{"formula": "m-hafnium(IV) oxide", "case": "point defect Mo_{i}, charge +2, spin 1, about Ci symmetry, nucleus: Hf with 7 O at 2.05 to 2.30 Å and 1 Mo at 2.56 Å, 2.56 Å from the atom with the most spin, mean of 2 alike", "xc": "DD-PBE0 on HSE06 geometries", "remark": "hardly checked against measurements for such a metal; the ground state is unsure; the isotropic part lacks core polarization", "isotropic ¹⁷⁷Hf hyperfine coupling a [MHz]": -3.15, "axial ¹⁷⁷Hf hyperfine coupling b (A∥ = a + 2b) [MHz]": -0.17}